Computed values

Co(CO)<sub>2</sub>(NO) on Co/Si-terminated CoSi<sub>2</sub>(110) was studied in rev-vdW-DF2, where its net Bader charge on the adsorbate equals -0.49 e, its work function change on adsorption (one adsorbate per 1.21 nm²) equals 0.32 eV and its highest harmonic wavenumber of the adsorbate equals 1873 cm-1.
Ti(CH<sub>3</sub>) on Al-terminated Al<sub>3</sub>Ti(110) was studied in rev-vdW-DF2, where its net Bader charge on the adsorbate equals 0.01 e, its work function change on adsorption (one adsorbate per 1.4 nm²) equals -0.35 eV and its highest harmonic wavenumber of the adsorbate equals 3019 cm-1.
atomic H on NH-precovered Ru(0001) (5.9 NH/nm²) (cell cross-section 1.02 nm^2) was studied in rev-vdW-DF2, where its net Bader charge on the adsorbate equals -0.26 e, its work function change on adsorption equals 0.03 eV and its highest harmonic wavenumber of the adsorbate equals 1177 cm-1.
SiH<sub>2</sub>Cl<sub>2</sub> adsorbate on a clean TiO<sub>2</sub>(101) substrate (anatase phase) (non-dissociative adsorption, θ = 0.86 nm⁻²) was studied in r²SCAN+rVV10 (remark: at best metastable, as a reacted form is lower in r2SCAN+rVV10), where its net Bader charge on the adsorbate equals 0.05 e and its vacuum level shift on adsorption equals -0.58 eV.
[Rh(cyclo-CCHCHCHCH)(CO)<sub>2</sub>] adsorbed on the (211) surface of rhodium was studied in rev-vdW-DF2, where its net Bader charge on the adsorbate equals -0.54 e, its work function change on adsorption (one adsorbate per 1.78 nm²) equals 0.03 eV and its highest harmonic wavenumber of the adsorbate equals 3107 cm-1.
Within r²SCAN+rVV10, adsorbed SnCl<sub>4</sub> on unpassivated Ge(100) with a p(2×2) buckled-dimer reconstruction (non-dissociative adsorption, θ = 0.78 nm⁻²) (remark: partly dissociated, with a bond stretched by over 18%; the gap nearly closes, so it's sensitive to the cell and method; at best metastable, as a reacted form is lower in r2SCAN+rVV10) is found to have a net Bader charge on the adsorbate of -1.14 e and a vacuum level shift on adsorption of 0.46 eV.
Mo(NH2)(OH) adsorbed on Mo/N-terminated β-Mo2N(001) was studied in rev-vdW-DF2 (remark: the program warned about an electronic state), where its net Bader charge on the adsorbate equals -0.45 e, its work function change on adsorption (one adsorbate per 1.08 nm²) equals -0.46 eV and its highest harmonic wavenumber of the adsorbate equals 3540 cm-1.
Within rev-vdW-DF2, atomic H adsorbed on Si-terminated tetragonal MoSi2(112) is found to have a net Bader charge on the adsorbate of -0.62 e, a work function change on adsorption (one adsorbate per 1.24 nm²) of 0.03 eV and a highest harmonic wavenumber of the adsorbate of 2010 cm-1.
Within r²SCAN+rVV10, Co(acac)3/hydroxylated α-Al<sub>2</sub>O<sub>3</sub>(0001), bridging OH density 15.3 nm⁻² (non-dissociative adsorption, θ = 0.73 nm⁻²) is found to have a net Bader charge on the adsorbate of -0.02 e and a vacuum level shift on adsorption of 0.24 eV.
Within r²SCAN+rVV10, CH<sub>4</sub> adsorbed on the clean Pt(111) surface (non-dissociative adsorption, θ = 0.94 nm⁻²) is found to have a net Bader charge on the adsorbate of 0.00 e and a work function change on adsorption of -0.13 eV.
MeOH adsorbed on α-cristobalite SiO2(101) with 4.9 F per nm² (non-dissociative adsorption, θ = 0.61 nm⁻²) was studied in r²SCAN+rVV10, where its net Bader charge on the adsorbate equals 0.01 e and its vacuum level shift on adsorption equals -0.34 eV.
Within rev-vdW-DF2, Ni(CO) adsorbed on Ni-terminated δ-Ni<sub>2</sub>Si(100) (axes b < a < c) is found to have a net Bader charge on the adsorbate of -0.13 e, a work function change on adsorption (one adsorbate per 1.05 nm²) of 0.19 eV and a highest harmonic wavenumber of the adsorbate of 2024 cm-1.
Within rev-vdW-DF2, cyclo[CH2CH2CH2CH2CH] adsorbed on Si-terminated C54-TiSi2(111) is found to have a net Bader charge on the adsorbate of -0.64 e, a work function change on adsorption (one adsorbate per 1.36 nm²) of -0.41 eV and a highest harmonic wavenumber of the adsorbate of 3000 cm-1.
AlH adsorbed on Mo(110) was studied in rev-vdW-DF2 (remark: some starts fell apart, so it may be short-lived), where its net Bader charge on the adsorbate equals 0.11 e, its work function change on adsorption (one adsorbate per 1.12 nm²) equals -0.22 eV and its highest harmonic wavenumber of the adsorbate equals 1299 cm-1.
trisilylamine adsorbed on bare W(110) (non-dissociative adsorption, θ = 0.88 nm⁻²) was studied in r²SCAN+rVV10 (remark: partly dissociated, with a bond stretched by over 18%; at best metastable, as a reacted form is lower in r2SCAN+rVV10), where its net Bader charge on the adsorbate equals -1.58 e and its work function change on adsorption equals -0.36 eV.
Within r²SCAN+rVV10, NiCp2 adsorbed on amorphous HfO2 with 6.7 OH per nm² (non-dissociative adsorption, θ = 0.84 nm⁻²) (remark: one small patch, and a learned potential made the glass) is found to have a net Bader charge on the adsorbate of 0.00 e, a vacuum level shift on adsorption of -0.04 eV and a magnitude of the adsorbate's Hirshfeld spin moment of 1.98 μB.
Within rev-vdW-DF2, Me-amd adsorbed on Al/Ni-terminated NiAl(110) precovered with 4.3 CN per nm² (0.94 nm² cell, Me-amd: N,N'-dimethylacetamidinate) (remark: the layer rearranges into a higher form than its reference, and a lower one may exist; the search may have missed a lower arrangement of the layer) is found to have a net Bader charge on the adsorbate of -0.81 e, a work function change on adsorption of -0.78 eV and a highest harmonic wavenumber of the adsorbate of 3070 cm-1.
NMe3 adsorbed on TiN(111), with a full layer of NH in the places of the next N (non-dissociative adsorption, θ = 1.08 nm⁻²) was studied in r²SCAN+rVV10 (remark: an idealized termination), where its net Bader charge on the adsorbate equals 0.03 e and its work function change on adsorption equals -0.32 eV.
CH<sub>2</sub>NCH on Ni/Si-terminated NiSi(111) was studied in rev-vdW-DF2, where its net Bader charge on the adsorbate equals -1.90 e, its work function change on adsorption (one adsorbate per 1.16 nm²) equals -0.32 eV and its highest harmonic wavenumber of the adsorbate equals 3009 cm-1.
Within r²SCAN+rVV10, adsorbed GaCl<sub>3</sub> on unpassivated Si(100) with a p(2×2) buckled-dimer reconstruction (non-dissociative adsorption, θ = 0.85 nm⁻²) (remark: partly dissociated, with a bond stretched by over 18%; at best metastable, as a reacted form is lower in r2SCAN+rVV10; some Bader basins are ill defined) is found to have a net Bader charge on the adsorbate of -0.95 e.
acetone adsorbed on bare Ir(111) (non-dissociative adsorption, θ = 0.98 nm⁻²) was studied in r²SCAN+rVV10, where its net Bader charge on the adsorbate equals 0.06 e and its work function change on adsorption equals -1.60 eV.
Within r²SCAN+rVV10, EtOH adsorbed on 4H-SiC(0001), with one H on each top Si atom (non-dissociative adsorption, θ = 1.02 nm⁻²) is found to have a net Bader charge on the adsorbate of -0.02 e and a vacuum level shift on adsorption of 0.25 eV.
SiCl2F adsorbed on Si-terminated ZrSi2(021) (axes c < a < b) was studied in rev-vdW-DF2, where its net Bader charge on the adsorbate equals -0.50 e, its work function change on adsorption (one adsorbate per 0.92 nm²) equals 0.11 eV and its highest harmonic wavenumber of the adsorbate equals 847 cm-1.
Within r²SCAN+rVV10, benzaldehyde adsorbed on β-Si3N4(0001) with 6.0 NH2 and 6.0 NH per nm² (non-dissociative adsorption, θ = 0.67 nm⁻²) is found to have a net Bader charge on the adsorbate of -0.02 e and a vacuum level shift on adsorption of -0.07 eV.